| compound | space group | case | method | remark | result |
|---|---|---|---|---|---|
| α-alumina | R-3c | O_i-O_i, q = +2, point group C1 | PBEsol at r2SCAN's lattice | - | bond length O-O (the shortest at the defect) 1.359 Å; bond length O-O (the 2nd shortest at the defect) 1.356 Å |
| (0001) face of hexagonal-phase La2O3 after hydroxylation, with OH at an areal density of 10.0 nm⁻² | - | surface O atom (bonded to O and 5 La; 3.4 Å below the adsorbate-free surface's top heavy atom) beside reacted Cl2 (split into 2 × Cl (on La)), adsorbed at an areal density of 0.83/nm² | r2SCAN+rVV10 | one of several forms of this termination; the surface is metastable, as it has a lower form; other products may be lower | bond length O-O 1.47 Å; shortest bond length O-La 2.57 Å; longest bond length O-La 3.07 Å |
| dried a-SiO2 with strained, exposed Si atoms and 1.4 free OH groups per nm² | - | O atom (bonded to O) of intact adsorbed O3, adsorbed at an areal density of 0.69/nm² | r2SCAN+rVV10 | one small patch, and a learned potential made the glass; the surface is metastable, as it has a lower form | bond length O-O 1.23 Å; height above the adsorbate-free surface's top heavy atom 1.2 Å |
| Si0.5Ge0.5(100)-p(2×2) (clean, asymmetric-dimer model) | - | O atom (bonded to O, and to Ge of the surface) of intact adsorbed O2, adsorbed at an areal density of 0.82/nm² | r2SCAN+rVV10 | one random arrangement of the alloy; at best metastable, as a reacted form is lower | bond length O-O 1.49 Å; bond length O-Ge (to the surface) 1.88 Å; height above the adsorbate-free surface's top heavy atom 1.2 Å |